Calculated properties

1. amorphous InGaZnO_x (In/Ga/Zn molar ratio 1/1/2), Zn atom (neighbours O at 1.82, 1.91 and 2.13 Å; nearest metal Ga at 2.73 Å; 1.85 Å from the defect) at an O vacancy (charge +1; the missing O was bonded to 1 In and 3 Zn; nearest metals Zn at 1.9 Å, In at 1.9 Å, Zn at 2.3 Å, Zn at 2.5 Å and Zn at 3.5 Å): DFT-r2SCAN (remark: not checked against measurements; a learned potential made the glass; the isotropic part lacks core polarization; this form is never the stable one in HSE06) isotropic ⁶⁷Zn hyperfine coupling 66.6 MHz, principal ⁶⁷Zn hyperfine value (smallest in size) 53.9 MHz, principal ⁶⁷Zn hyperfine value (middle in size) 62.9 MHz, principal ⁶⁷Zn hyperfine value (largest in size) 83.1 MHz
2. amorphous Si3N4 with 4.3 NH2 and 4.3 NH per nm², MoO2Cl2 adsorbed on a full inhibitor layer of butanoic acid (bound by nPrCOOH + NH2* → C4H7O2* + NH3; 4.3 per nm²), 1.16 nm² cell: HSE06-D3(BJ)//r2SCAN+rVV10 (remark: not checked against measurements; one patch of a glass that a learned potential made; the slab has a lower form) molecular adsorption energy (negative if bound) -1.13 eV